First-principles data

diamond cubic Si (Fd-3m), interstitial C next to interstitial N, charge -1, Cs symmetry, local vibrational mode: the 5th highest of 6, mostly of atoms other than the defect's N and C by r2SCAN meta-GGA => Δω_harm (¹⁴N → ¹⁵N at the defect N) -0.7 cm^-1